With HSE06, we obtain for a complex of Ba substituting for Hf and F substituting for O in monoclinic HfO2 (P2_1/c) (ground-state configuration in each charge state) (remark: its two charges lie on unlike sites or axes; not checked against measurements) a (-/3-) defect level above the top of the valence band of 5.63 eV, a d(ET − EV)/dp, -1/-3 level of 4 meV/GPa and a pressure dependence of the (-1/-3) level depth below EC, d(EC − ET)/dP of -3 meV/GPa.